SnGe₂SiS₈ in P-4, tetragonal by r²SCAN -> energy of formation -0.5 eV per atom
Cs2HgGeCl6 in Fm-3m by PBEsol -> energy of formation -1.3 eV per atom
ScSbS in P4/nmm, tetragonal by SevenNet-0 (machine-learned potential) -> energy of formation -1.2 eV per atom
rubidium sodium zinc phosphide (RbNaZn₂P₂) in P4mm, tetragonal by optB88-vdW -> energy of formation -0.4 eV per atom